awaruite (Ni₃Fe), (111) face, film thickness 6.1 Å by DFT (PBE) → density of states within about 0.2 eV of the Fermi energy 1.015 states/eV per atom, maximum spin magnetic moment on a single atom 2.980 μB
(100) monoclinic CoNiSi₄ surface (No. 12), film thickness 18.5 Å by DFT (PBEsol) → density of states within about 0.2 eV of the Fermi energy 0.196 states/eV per atom
rhombohedral MgCdTe₂ (No. 160), Ga_Cd center, 1/7 substitution by PBE0 (remark: doubtful) → net spin magnetic moment per cell 1 μB, maximum spin magnetic moment on a single atom 0.153 μB
monoclinic Zr₂Ta₅C₇ (No. 12), B_C center (site 3 of 4), 1/21 substitution by DFT (r2SCAN) → density of states within about 0.4 eV of the Fermi energy 0.270 states/eV per atom